Calculated properties

DD-PBE0 on HSE06 geometries gives a vacancy of N in β-Si3N4 [P63/m] (charge 0, spin 1/2, on the N site with 3 Si at a mean 1.73 Å, about Cs symmetry) a combined contribution of all nitrogen atoms to the net spin magnetisation of 0.30 electrons and a combined contribution of all silicon atoms to the net spin magnetisation of 0.70 electrons.